First-principles data

Q: What does optB88-vdW//rev-vdW-DF2 give for CH2CH2CO adsorbed on Ir(100) (remark: the same calculation in rev-vdW-DF2 missed its lab check)?
A: The E_f [CH4(g)/H2O(g)/H2(g) reference] is 2.04 eV.